DFT results

Q: What does DFT-r2SCAN give for orthorhombic TmAlGe (Cmcm, no. 63)?
A: The nearest neighbours (Al–Ge) is 2.69 Å and the nearest neighbours (Tm–Ge) is 2.89 Å.

Q: What does DFT-r2SCAN give for orthorhombic Sc$_3$Fe$_2$Ga$_6$ (Pnma, no. 62)?
A: The nearest neighbours (Fe–Ga) is 2.39 Å, the nearest neighbours (Fe–Fe) is 2.49 Å, the nearest neighbours (Ga–Ga) is 2.58 Å and the nearest neighbours (Sc–Ga) is 2.72 Å.

Q: What does DFT-r2SCAN give for monoclinic Na$_2$CrIr$_2$S$_6$ (C2/m, no. 12)?
A: The nearest neighbours (Ir–S) is 2.38 Å, the nearest neighbours (Cr–S) is 2.44 Å and the nearest neighbours (Na–S) is 2.85 Å.

Task: estimate the DFT-r2SCAN result for monoclinic Rb$_2$HgNp$_3$O$_{12}$ (C2/m, no. 12).
Answer: nearest neighbours (Np–O) 1.80 Å, nearest neighbours (Hg–O) 2.01 Å and nearest neighbours (Rb–O) 2.99 Å